DFT results

InPt3Pd12 (P4/mmm) / r2SCAN with spin–orbit coupling / anisotropy constant K -1.02 MJ/m³ / magnetic anisotropy energy (MAE) -0.15 meV per magnetic atom
OsNa2O4 (P-62m), 189Os Mössbauer resonance / r²SCAN / Os Mössbauer quadrupole coupling constant e²qQ 8.71 mm/s / electric field gradient Vzz at Os 12.2 ×10²¹ V/m² / (Vxx − Vyy)/Vzz at the Os site 0.07
IrCaO4 (P21) / r²SCAN / ħω_p 0.36 eV / Fermi velocity vF (rms) 1.11 ×10⁵ m/s / λ × ρ0 479 ×10⁻¹⁶ Ω m² / smallest intraband plasma frequency 0.17 eV / maximum plasma energy ħω_p 0.48 eV / resistivity–mean free path product along the best axis 312 ×10⁻¹⁶ Ω m²
WMnSr2O6 (C2/m) / r2SCAN with spin–orbit coupling / anisotropy constant K 0.015 MJ/m³
Sr2Sb2O2Se3 (C2/m), F substituting for O (F(O)), growth conditions most conducive to defect formation / r2SCAN with HSE06 band edges (remark: By its imaginary polar vibration the perfect crystal would distort at 0 K, and these numbers are for the undistorted form) / formation energy at the VBM for charge state +1 0.43 eV
calcium gadolinium aluminate (CaGdAlO4) (I4mm) / r2SCAN with spin–orbit coupling / orbital moment of Gd for c-axis magnetisation 0.014 μ_B / orbital moment μL of Gd with magnetisation parallel to [110] 0.015 μ_B
VK3O3S (P21/m), F substituting for O (F(O)), Wyckoff 2e, fractional coordinates (0.69, 0.25, 0.52), defect formation energy minimized over allowed chemical potentials / r2SCAN with HSE06 band edges / defect formation energy at mid-gap 0.63 eV
CrON (C2/m) / HSE06 / calculated Eg (direct) 1.35 eV